First-principles data

1. MgLaAgSiGe (C2221): DFT (PBEsol) atomic volume 20.3 Å3/atom